Computed values

| compound | symmetry | functional | net magnetic moment μ [μ_B/atom] |
|---|---|---|---|
| lanthanum aluminum germanide | I41md, #109 | r2SCAN+rVV10 | 0.00 |